Computed values

Compound  Symmetry  Case  Functional  Result
Hf3Ge  P42/n, tetragonal  (1 0 0) face, outermost layer Hf, subsurface Ge and Hf  r²SCAN  surface energy 2.00 J/m^2
Sr2GeO4  P21/c, monoclinic  substitutional N impurity at the O site, site 4e at 0.28 0.52 0.06  r2SCAN with HSE06 band edges  ZPL for capture of a valence-band hole (initial charge state -1) 3.04 eV; lattice relaxation energy for hole capture by the -1 charge state 1.17 eV; mean phonon energy ħω for hole capture at q = -1 52 meV; lower-bound Huang-Rhys factor for capture of a hole by the defect with charge -1 22.7; classical barrier ΔEb for non-radiative hole capture in the -1 charge state 0.74 eV; PL peak position for radiative hole capture by the -1 charge state 1.87 eV
weberite-type La3TaO7  -  (1 1 0) face, outermost layer half a layer of O, subsurface 2 O and La, from the bulk band edges  r²SCAN  IP 5.82 eV
La4Cu3MoO12  P21/m, monoclinic  (1 0 0) face, outermost layer 4 O, subsurface 2 Cu, from the bulk band edges  HSE  IP 6.59 eV